First-principles data

Calculations on rhombohedral LaYAsSb (space group R3m, rhombohedral) with r2SCAN+D3(BJ) yield a formation energy of -1.64 eV/atom.
With PBEsol, we obtain for monoclinic Ti₂NbWCo₄Al₄ (space group Cm, monoclinic) a formation energy of -0.31 eV/atom.
Calculations on pyrochlore Sc₂Si₂O₇ (space group Fd3̄m, cubic) with SevenNet-l3i5 (machine-learned potential) yield a formation energy of -3.07 eV/atom.
With r²SCAN, we obtain for rhombohedral Ga₅Al₂As₃Sb₄ (space group R3m, rhombohedral) a formation energy of -0.30 eV/atom.
With LDA, we obtain for tetragonal Zr₂GeAs₃ (space group P4̄m2, tetragonal) (remark: doubtful: it includes the strain energy of another functional's geometry) a formation energy of -0.89 eV/atom.
With PET-OMAD-S (machine-learned potential), we obtain for tetragonal MgCu₂GeSe₄ (space group I4̄, tetragonal) a formation energy of -0.46 eV/atom.
With LDA, we obtain for MnReB8 (space group P2/m) (remark: doubtful: it includes the strain energy of another functional's geometry) a formation energy of -0.20 eV/atom.
With PBEsol, we obtain for NbAu6Zn (space group P4/mmm) a formation energy of -0.03 eV/atom.
Calculations on rhombohedral Ba₂AuO₂I (space group R3̄m, rhombohedral) with MACE-MPA-0 (machine-learned potential) yield a formation energy of -2.01 eV/atom.
Calculations on trigonal Al₃CoNi (space group P3m1, trigonal) with MS0 yield a formation energy of -0.54 eV/atom.
With r²SCAN, we obtain for monoclinic RbZn₂Br₅ (space group C2, monoclinic) a formation energy of -1.41 eV/atom.
With HSE06, we obtain for ScCu2Co (space group P4/mmm) (remark: doubtful: it includes the strain energy of another functional's geometry) a formation energy of 0.04 eV/atom.
With LDA, we obtain for orthorhombic Ta₃Co₅ (space group Cmmm, orthorhombic) (remark: doubtful: it includes the strain energy of another functional's geometry) a formation energy of -0.24 eV/atom.
With r²SCAN, we obtain for monoclinic IrCo₅ (space group C2/m, monoclinic) (remark: doubtful: it includes the strain energy of another functional's geometry) a formation energy of 0.03 eV/atom.
Calculations on orthorhombic AgAuIn₄ (space group Ama2, orthorhombic) with MACE-MPA-0 (machine-learned potential) yield a formation energy of -0.06 eV/atom.
Calculations on tetragonal BeHg₂ZnTe₄ (space group P4̄m2, tetragonal) with LDA (remark: doubtful: it includes the strain energy of another functional's geometry) yield a formation energy of -0.21 eV/atom.
With SCAN+rVV10, we obtain for trigonal MgBeCd₄Se₆ (space group P3m1, trigonal) (remark: doubtful: it includes the strain energy of another functional's geometry) a formation energy of -0.77 eV/atom.
Calculations on Ca2In (space group P-62m) with HSE06 yield a formation energy of -0.40 eV/atom.
With r²SCAN, we obtain for InGaPSb (space group P3m1) a formation energy of -0.29 eV/atom.
Calculations on triclinic MgGeSbAs (space group P1, triclinic) with MACE-MPA-0 (machine-learned potential) yield a formation energy of -0.12 eV/atom.
With HSE06, we obtain for monoclinic Fe₃Co₂Pt₄Ni₃ (space group P2/m, monoclinic) (remark: doubtful: it includes the strain energy of another functional's geometry) a formation energy of -0.44 eV/atom.
Calculations on trigonal HgS (space group P3₁21, trigonal) with r2SCAN+D3(BJ) (remark: doubtful) yield a formation energy of -0.13 eV/atom. In experiments on it, the formation enthalpy is -58.2 kJ/mol (α (cinnabar), 298 K).
With r²SCAN, we obtain for tetragonal FeCo₂Cd (space group P4/mmm, tetragonal) a formation energy of 0.23 eV/atom.
With PBEsol, we obtain for PtNiAg2Al6 (space group Amm2) a formation energy of -0.30 eV/atom.
Calculations on eta-AuSn₄ (space group Ccce, orthorhombic) (input structure: Ccce (No. 68)) with HSE06 (remark: doubtful: it includes the strain energy of another functional's geometry) yield a formation energy of 0.00 eV/atom. In the lab, AuSn4 (η, Aea2) shows a formation enthalpy of -38.7 kJ/mol (273 K).
With PBEsol, we obtain for tetragonal InGaTe₂ (space group I4cm, tetragonal) a formation energy of -0.27 eV/atom.
Calculations on rhombohedral Nb₂GaC (space group R3m, rhombohedral) with PBEsol yield a formation energy of -0.61 eV/atom.
Calculations on TiZr15 (space group Pm-3m) with PET-OMat-S (machine-learned potential) yield a formation energy of 0.10 eV/atom.
With r²SCAN, we obtain for CaRhS3 (space group Cmcm) a formation energy of -1.11 eV/atom.
Calculations on ZrTi3Si3Ge (space group Pm) with HSE06 (remark: doubtful: it includes the strain energy of another functional's geometry) yield a formation energy of -0.80 eV/atom.
Calculations on tetragonal Ti₄CrMoNi₂ (space group P4/mmm, tetragonal) with PET-OMat-S (machine-learned potential) yield a formation energy of -0.25 eV/atom.
Calculations on cubic BePb₃S₄ (space group P4̄3m, cubic) with HSE06 (remark: doubtful: it includes the strain energy of another functional's geometry) yield a formation energy of -0.40 eV/atom.